With harmonic transition-state theory on r2SCAN+rVV10//rev-vdW-DF2, we obtain for surface decomposition of Al(C₂H₅)* to Al* + C₂H₅* on the mixed Al/Co termination of CoAl(110) (remark: the same calculation in rev-vdW-DF2 missed its lab check on barriers; the slab's lower magnetic state isn't used) a log10 of the forward rate constant in s⁻¹ at 200 °C of -1.8, a log10 of the forward rate constant in s⁻¹ at 300 °C of 0.6, a log10 of the forward rate constant in s⁻¹ at 400 °C of 2.3 and a log10 of the reverse rate constant in s⁻¹ at 300 °C, per site at unit coverages of 5.7.
With ωB97M-V/SMD//B3LYP-D4, we obtain for the aqueous Ga(OH)₂(H₂O)-AsH₂ + H₃PO₄ reaction (Ga–As cleavage, GaAs cluster model) (2 additional explicit water molecules, 1 M etchant, pathway in which the metal first binds the incoming group) (remark: this method missed its lab check; includes the metal's uptake of water; the metal may hold too few waters) a ΔGRC relative to isolated reactants (T = 25 °C) of -21.5 kJ mol⁻¹, a free energy of the Ga–O bond-forming transition state TS1 relative to the isolated reactants at 25 °C of 10.6 kJ mol⁻¹, a Gibbs energy change at 25 °C from the separated reactants to the first intermediate (bond uncleaved, metal bearing a new group other than water) of -33.3 kJ mol⁻¹, a ΔG‡ of TS2 (2 H transfers) measured from the separated reactants at 25 °C of 36.7 kJ mol⁻¹, a Gibbs free energy of the second intermediate (bond intact, new non-water ligand on the metal) relative to the separated reactants at 25 °C of -10.8 kJ mol⁻¹ and a Gibbs free energy change from the separated reactants to the product complex at 25 °C of -15.7 kJ mol⁻¹.
With B3LYP-D4/C-PCM with no outer waters, we obtain for [Cu(C₃H₂O₄)(OH)(H₂O)₂]- in aqueous media (square pyramidal, doublet, ligand bound by 2 carboxyl O; ligand, in any protonation state: malonate) a shortest Cu–O(carboxyl) bond length of 1.963 Å, a longest bonded Cu–O(carboxy) distance of 1.991 Å, a Cu–OH bond length of 1.901 Å, a shortest Cu–OH2 bond length of 2.097 Å and a largest Cu–Ow bond distance of 2.399 Å.
Calculations on gaseous Al(CH3)2I (10 Pa partial pressure, N₂ buffer gas at 100 Pa) with unimolecular rate theory on ωB97M-V//PBE0-D3(BJ) (remark: this method missed its lab check on main-group rates) yield a common logarithm of the upper bound to the total one-step unimolecular thermal decomposition rate in s⁻¹ at 100 °C of -30.8, a common logarithm of the upper bound to the total one-step unimolecular thermal decomposition rate in s⁻¹ at 200 °C of -20.5, a common logarithm of the upper bound to the total one-step unimolecular thermal decomposition rate in s⁻¹ at 300 °C of -13.7, a common logarithm of the upper bound to the total one-step unimolecular thermal decomposition rate in s⁻¹ at 400 °C of -9.0 and a temperature for an upper-limit total one-step unimolecular decomposition rate of 0.01 s⁻¹ of 640 °C.
With HSE06 on r2SCAN geometries, we obtain for GaAs in F-43m (under a constant hydrostatic pressure of 4 GPa, in tension along [111], other stresses relaxed, stress and strain counted from the hydrostatic state) (remark: not checked against measurements) an estimated ideal tensile strength σ_ideal at the r2SCAN peak-stress strain of 17.8 GPa.
Calculations on the gas-phase dissociation cod → C8H11 (SMILES [CH]1/C=C\CC/C=C\C1) + H (parent molecule: 1,5-cyclooctadiene) with B2GP-PLYP-D3(BJ)//ωB97X-D3(BJ) (remark: not checked against measurements) yield an energy required to break the bond at T = 0 K of 3.57 eV.
With ωB97M-V//ωB97X-D3(BJ), we obtain for gaseous AsI (name: arsenic monoiodide) an As 4p character of the excess-electron orbital in the relaxed anion of 91 %, an I 5p character of the excess-electron orbital in the relaxed anion of 7 % and a root-mean-square radius of the excess electron's orbital at the optimized anion geometry of 1.9 Å.
With HSE, we obtain for molybdenum in an interstitial position (Moᵢ) in alpha-quartz GeO₂ in P3₁21 (remark: a lower state may be missing; this method missed its lab check) a lowest thermodynamically stable charge state of -2 e.
Calculations on vanadium in an interstitial position in diamond cubic Si (charge +1, spin 2, about D2d symmetry, nucleus: Si with 4 Si at 2.35 to 2.42 Å and 1 V at 2.75 Å, 2.75 Å from the atom with the most spin, mean of 2 alike) with r2SCAN on HSE06 geometries (remark: the ground state is unsure; the isotropic part lacks core polarization) yield a ²⁹Si isotropic hf coupling (Axx + Ayy + Azz)/3 of 0.02 MHz and an anisotropic part b of the silicon-29 hyperfine interaction (where A∥ = a + 2b) of -2.42 MHz.
Calculations on gaseous NbFCl (name: chlorofluoroniobium) with ωB97M-V//ωB97X-D3(BJ) (remark: the doublet is spin-contaminated, so the true gap may differ much) yield an electronic energy of the doublet relative to the quartet of 0.55 eV.
With CCSD(T)//PBE0-D3(BJ), we obtain for the gas-phase reaction SnMeF3 → SnMeF2 + F an enthalpy of bond dissociation at 298 K of 479.3 kJ mol⁻¹.
Calculations on one CH4 molecule in a-Si:H (10% H, H₁₂Si₁₀₈ cell) (guest in the most stable position of one cell, its centre 2.25 Å from the nearest atom of the empty glass, nearest guest–host pair H–H at 2.07 Å) with r2SCAN+rVV10 (remark: not checked against measurements; a learned potential made the glass) yield an E(host + dissolved gas) − E(host) − E(free gas) of 0.05 eV and a solution-energy zero-point correction ΔE_ZPE of 0.07 eV.
With rev-vdW-DF2, we obtain for CH3CHC adsorbed on Si-terminated C49-TiSi2(021) (axes a < c < b) a d(C_ads–Si_surf), shortest of 1.84 Å, a d(C_ads–Ti_surf), shortest of 2.27 Å, a d_C–C of the adsorbed species of 1.51 Å and a d(C–H) in the adsorbate of 1.10 Å.
With one-shot HSE06 on r2SCAN+rVV10 orbitals and geometries, we obtain for an isolated slab of 8 cation layers cleaved from bulk α-Al₂O₃ (corundum, R-3c) along the (0001) plane (-2% biaxially strained bare slab, indexed to a 4.8 × 4.8 × 13.0 Å cell) (remark: this method missed its lab check; the k-mesh can miss a band edge) a depth of the bulk valence band maximum below the average of the two surface vacuum levels of 7.12 eV.
With HSE06 at r2SCAN's lattice, we obtain for In on Hf's site next to S on O's site in monoclinic HfO2 in P21/c (charge +3, at a 4-fold site of O, C1 symmetry) an interatomic distance d_S–O from the defect S, averaged over 2 adjacent O atoms of 1.593 Å.
Calculations on Rh₂P in Fm-3m with r2SCAN + SOC + Boltzmann transport (remark: the same calculation in r2SCAN missed its lab check) yield an electron mean free path λ at 295 K, from the ρλ product and the phonon-limited resistivity of 24.3 nm and a current-weighted electron mean free path at 295 K of 24.8 nm.
Calculations on a Ge atom (bonded to 3 Cu of the surface) of reacted GeI4 (split into GeI (on Cu) and 3 × I (on Cu)) on bare (111)-oriented copper surface (areal coverage of 1.14 per square nanometer) with r2SCAN+rVV10 (remark: other products may be lower) yield a length of the shortest bond from germanium to surface copper of 2.37 Å, a maximum bond length r_max(Ge–Cu_surf) of 2.68 Å and a vertical offset Δz from the highest non-H atom of the pre-adsorption surface of 1.9 Å.
With ωB97X-D3(BJ), we obtain for the transition structure for gas-phase silyl-group transfer between Co(CH₂CHCH₂)(CO)₃ and SiH₂Cl₂ to form Co(SiHCl₂)(CO)₃ and CH₃CHCH₂ (on the S = 0 spin surface) a Co···C separation in the bond undergoing cleavage of 2.11 Å, a MBO of the breaking Co–C bond of 0.78, a H···Si separation in the bond undergoing cleavage of 2.48 Å, a MBO of the breaking H–Si bond of 0.05, a forming Co–Si bond length of 2.23 Å and a Mayer bond order of the forming Co-Si bond of 0.86.
With HSE06+rVV10 on r2SCAN+rVV10 geometries, we obtain for Ru adatom on freestanding pristine 1H-WSe₂ monolayer, biaxially stretched by 6% (remark: the same calculation in r2SCAN+rVV10 missed its lab check) a binding strength at the deepest site, measured from the isolated atom (positive if bound) of 3.42 eV and a transition-state energy relative to the isolated atom, for passage through the sheet of -2.26 eV.
With transition-state theory on optB88-vdW//r2SCAN+rVV10, we obtain for bis(ethylcyclopentadienyl)ruthenium adsorbed on a full inhibitor layer of aniline (bound by aniline → C6H6N* + ½ H2; 1.9 per nm²), less one molecule per cell, on bare Ru(0001) (1.57 nm² cell) (remark: not checked against measurements; with estimated vibrations) an Arrhenius parameter Ea of molecular desorption at 250 °C of 1.89 eV, a log10 of the rate constant for non-dissociative desorption in s⁻¹ at 150 °C of -4.1, a log10 of the rate constant for non-dissociative desorption in s⁻¹ at 250 °C of 0.3 and a log10 of the rate constant for non-dissociative desorption in s⁻¹ at 350 °C of 3.2.
Calculations on the reaction O-SiMe2(NMe2)* + NH2 → O-SiMe2(NMeCH2)* + NH3 (hydrogen abstraction by a radical; following O-H* + SiMe2(NMe2)2 → O-SiMe2(NMe2)* + HNMe2; the grafted Si is bonded to one O of the surface) on SiO₂(101) surface (α-cristobalite) bearing 4.9 OH/nm² as single silanols (surface cell area 1.63 nm²) with RPBE//r2SCAN+rVV10 (remark: not checked against measurements) yield a ΔE_ads before reaction (negative if bound) of -0.04 eV, an E_rxn (separated products vs. separated reactants) of -0.69 eV, a reaction energy ΔE, separated reactants → adsorbed products (before desorption) of -0.75 eV and a desorption energy E_des (gaseous product) of 0.06 eV.
Calculations on the gas-phase reaction Al(C2H5)Br2 → AlHBr2 + C2H4 with r2SCAN+rVV10//PBE0-D3(BJ) (remark: the same calculation in ωB97M-V missed its lab check) yield a 298 K enthalpy of reaction of 139.0 kJ mol⁻¹.
Calculations on Hf(NEt2)4 adsorbed on Si0.5Ge0.5(100)-(2×1), with one H on each dimer atom (molecularly adsorbed at 0.41 per nm²) with RPBE-D3//r2SCAN+rVV10 (remark: not checked against measurements; one random arrangement of the alloy) yield an energy of adsorption, negative when adsorption is favorable of -0.71 eV.
With ωB97M-V//ωB97X-D3(BJ), we obtain for SnH₂I⁻(g) → SnHI⁻(g) + H(g) (remark: not checked against measurements) a dissociation energy D_0 of 2.72 eV.
With DFT-LDA, we obtain for parallel-stacked bilayer BN sliding from the Ab Bc to the Ab Ca configuration (out-of-plane pressure of 4 GPa, stacking labeled bottom to top, anions in uppercase) (remark: not checked against measurements) a shear DW energy (FK model) of 1.101 eV/nm, a tensile domain wall energy γDW from the Frenkel-Kontorova model of 1.782 eV/nm and a Frenkel–Kontorova width of a tensile-type domain wall of 7.13 nm.
Calculations on the splitting of surface-bound MoNBr into surface-bound MoBr and one nitrogen adatom on the (001) face of beta-Mo₂N terminated by molybdenum and nitrogen with harmonic transition-state theory on RPBE//rev-vdW-DF2 (remark: the surface itself rearranges) yield a log10 of the forward rate constant in s⁻¹ at 200 °C of 4.3, a log10 of the forward rate constant in s⁻¹ at 300 °C of 5.8, a log10 of the forward rate constant in s⁻¹ at 400 °C of 6.8 and a log10 of the reverse rate constant in s⁻¹ at 300 °C, per site at unit coverages of 9.2.
With HSE, we obtain for Si on Ga's site next to interstitial O in InGaZnO4 in P2/m (with its cations ordered, in its lowest form at each charge) (remark: not checked against measurements) a lowest principal elastic dipole moment at charge -1 and EF = Ev (positive sign: defect expands the lattice) of -3.6 eV, a median eigenvalue of Pij for q = -1 and EF = Ev (positive = lattice expansion) of 5.5 eV and an elastic dipole tensor, max. principal value (q = -1, EF at VBM, > 0 for expansion) of 10.7 eV.
With PBEsol on r2SCAN+rVV10 geometries, we obtain for a shorted thin-film capacitor of wurtzite-structured GaN(0001) with Si-terminated CoSi₂(111) as top and bottom electrodes (8-cation-plane slab, CoSi₂ of the fluorite type strained in plane to fit the ferroelectric, abrupt interfaces, no domain walls) (remark: the same calculation in r2SCAN+rVV10 missed its lab check; an electrode reconstructed; a band edge is near the Fermi level in r2SCAN+rVV10, so carriers may spill into the film; includes any change in the interface's bonding) a change in electron Schottky barrier height on polarization reversal (P away from minus toward the electrode) of -0.82 eV.
Calculations on a Ga atom (with a share of the trapped electrons; neighbours O at 1.83, 1.93 and 2.08 Å; nearest metal In at 2.61 Å; 4.43 Å from the defect) at interstitial H (charge -1; as a hydroxyl; nearest metals Ga at 2.3 Å, In at 2.6 Å, In at 2.7 Å, Ga at 2.7 Å and In at 2.9 Å) in amorphous In-Ga-Zn oxide (In:Ga:Zn = 2:2:1) with HSE06 ΔSCF on r2SCAN geometries (remark: not checked against measurements; a learned potential made the glass; the structure isn't a minimum in HSE06; metals trap two of the electrons, and in HSE06 such forms are almost never as stable as charge +1; without the cell's charged background, about 0.2 eV higher per unit of positive charge) yield a Ga 2p core-level binding energy shift relative to the Ga average in the defect-free film of -0.45 eV.
Calculations on the reaction H(g) + CH3* → CH2* + H2(g) (abstraction by a radical) at a surface C atom at a step's edge on otherwise H-passivated 4H-SiC(0001) surface with bilayer-high steps (neighbouring C atom carrying H, lateral cell area 2.62 nm²) with ωB97M-V//r2SCAN+rVV10 with a CCSD(T) cluster correction (remark: not checked against measurements) yield a ΔE_ads before reaction (negative if bound) of 0.04 eV, an E_rxn (separated products vs. separated reactants) of -0.38 eV, a reaction energy ΔE, separated reactants → adsorbed products (before desorption) of -0.41 eV and a desorption energy E_des (gaseous product) of 0.04 eV.
With PBEsol on r2SCAN geometries, we obtain for Sc on Mo's site at the top of the slip by 1/2[1-11] on (110) in Mo in Im-3m (remark: not checked against measurements) an E_seg at the site nearest the fault plane, negative for binding of -0.178 eV.
Calculations on a substrate-free Hf₀.₅Zr₀.₅O₂ film with a thickness of 12 cation layers, cut parallel to the (011) plane of the polar Pca21 crystal ([001] polar axis, Hf and Zr on alternating atomic planes, pristine surfaces identified by the unrelaxed slab's polarization) with LDA on r2SCAN+rVV10 geometries (remark: not checked against measurements; the film left that phase as it relaxed, and what it became depends on the search) yield a slab energy in excess of the bulk crystal divided by the total area of both surfaces of 1.657 J/m2, a relative energy with the bulk monoclinic (P21/c) phase set to zero of 366.3 meV per cation and a vacuum level difference between the polar faces (positive minus negative) of 0.00 eV.